Computed values

crystal, symmetry, method, surface energy [J m-2]
CdAg2GeTe4 (110), I-4, r2SCAN+rVV10, 0.50
BiHgAs (001), C2/m, r2SCAN+rVV10, 0.35
Na4SiO4 (110), P-1, r²SCAN, 0.64
Al2Mn3B2 (111), Cmmm, r²SCAN, 1.83